(110)-oriented Rb2TeO2F4 surface (space group No. 12), 15.6 Å film
functional: DFT (PBEsol)
E_vac − E_CBM: 2.7 eV

PdIn2 (space group No. 140), N_i[0] center, 24-atom cell
functional: hybrid DFT (HSE06)
DOS near EF (about ±0.4 eV): 0.328 states/eV per atom

CeRuSi3 (space group I4mm)
functional: DFT (r2SCAN)
V/N: 17 Å³ per atom

Sn2GeSi3N8 (space group No. 9)
functional: DFT (PBEsol)
total (electronic + ionic) dielectric constant: 11